First-principles data

gas-phase reaction Ru(EtCp)(dmpd) + SiH(NH2)3 → RuH(EtCp) + Si(NH2)3(CH(C(CH2)(CH3))2), second reactant: a molecular model of a hydride on nitride; surface modeled: silicon nitride; dmpd: 2,4-dimethylpentadienyl / ωB97X-D3(BJ) / Ru-H distance (new bond in the first product): 1.66 Å / Ru-H Mayer bond order (new bond in the first product): 0.91 / Hirshfeld charge on the Ru in the first product: 0.29 e / Si-C distance (new bond in the second product): 1.90 Å / Si-C Mayer bond order (new bond in the second product): 0.94 / Hirshfeld charge on the Si in the second product: 0.45 e